Calculated properties

Formula; Space group; Theory; Density of states within about 0.4 eV of the Fermi level [states/eV per atom]
La2Zn3Ge; Pmm2; DFT-HSE06; 0.633